Calculated properties

* ZrTi3N2 (space group Amm2): r2SCAN meta-GGA ΔEf -1.41 eV per atom